crystal & system & theory & remark & result \\
\hline
amorphous In-Ga oxide (In:Ga = 3:1) & Ga atom (bonded to 4 O; 3.71 Å from the defect) at an O vacancy (charge 0; the missing O was bonded to 3 In and 1 Ga; nearest metals Ga at 1.6 Å, In at 2.0 Å, In at 2.3 Å, In at 2.7 Å and Ga at 3.4 Å) & HSE06 on r2SCAN geometries & such values missed their lab check; a learned potential made the glass; it may ionize in a larger cell & NQCC C_Q for Ga-71 -17.8 MHz \\
amorphous InGaO_x (In/Ga = 1/2) & Ga atom (bonded to 5 O at 1.85 to 2.06 Å) (the lower in coupling of 2 such), melt-quench model no. 5, without defects & r2SCAN with semicore states & such values missed their lab check; a learned potential made the glass & NQCC C_Q for Ga-71 -23.2 MHz \\
amorphous GaZnO_x (Ga/Zn = 5/1) & Ga atom (with a share of the trapped electrons; neighbours O at 1.90, 1.91, 1.94 and 2.24 Å; nearest metal Ga at 2.76 Å; 1.72 Å from the defect) at an O vacancy with one H 2.4 Å away (charge -1; as H on metal; the missing O was bonded to 3 Ga; the metals nearest to the vacant site are Ga at 1.5 Å, Ga at 1.7 Å, Ga at 2.1 Å, Ga at 3.1 Å and Zn at 3.4 Å) & LAK on r2SCAN geometries & such values missed their lab check; a learned potential made the glass; metals trap two of the electrons; the sign means little, as η is near 1 & NQCC C_Q for Ga-71 18.4 MHz; EFG asymmetry parameter η 0.93 \\
amorphous GaZnO_x (Ga/Zn = 2/1) & Ga atom (bonded to 4 O; 3.90 Å from the defect) at interstitial H (charge -1; as H on metal; nearest metals Ga at 1.5 Å, Ga at 3.3 Å, Zn at 3.3 Å, Ga at 3.3 Å and Ga at 3.4 Å) & HSE06 on r2SCAN geometries & such values missed their lab check; a learned potential made the glass; usually not the lowest form at this charge; includes a lasting rearrangement of the glass & NQCC C_Q for Ga-71 19.9 MHz \\
amorphous In-Ga-Zn oxide (In:Ga:Zn = 1:1:2) & Ga atom (bonded to 4 O; 3.55 Å from the defect) at an O vacancy (charge +2; the missing O was bonded to 1 In and 2 Zn; nearest metals Zn at 2.0 Å, Zn at 2.4 Å, In at 2.7 Å, Ga at 3.1 Å and Ga at 3.5 Å) & HSE06 on r2SCAN geometries & such values missed their lab check; a learned potential made the glass & NQCC C_Q for Ga-71 -8.7 MHz \\
a-Ga₂O₃ & Ga atom (bonded to 4 O; 3.98 Å from the defect) at an O vacancy (charge +2; the missing O was bonded to 3 Ga; nearest metals Ga at 1.9 Å, Ga at 2.1 Å, Ga at 2.4 Å, Ga at 3.5 Å and Ga at 3.5 Å) & LAK on r2SCAN geometries & such values missed their lab check; a learned potential made the glass & NQCC C_Q for Ga-71 13.3 MHz \\
amorphous indium gallium zinc oxide with an atomic ratio of In:Ga:Zn = 4:1:1 & Ga atom (bonded to 5 O; 2.64 Å from the defect) at an O vacancy holding one H (charge -1; as H on metal; the missing O was bonded to 3 In and 1 Zn; nearest metals In at 1.9 Å, Zn at 2.2 Å, In at 2.3 Å, In at 2.5 Å and Ga at 3.2 Å) & HSE06 on r2SCAN geometries & such values missed their lab check; a learned potential made the glass; it may ionize in a larger cell; metals trap two of the electrons, and in HSE06 such forms are almost never as stable as charge +1 & NQCC C_Q for Ga-71 23.9 MHz \\
amorphous In-Ga oxide (In:Ga = 1:1) & Ga atom (bonded to 4 O; 2.49 Å from the defect) at interstitial H (charge +1; as a hydroxyl; nearest metals Ga at 2.4 Å, Ga at 2.5 Å, Ga at 2.5 Å, Ga at 2.6 Å and In at 3.2 Å) & LAK on r2SCAN geometries & such values missed their lab check; a learned potential made the glass & NQCC C_Q for Ga-71 16.7 MHz \\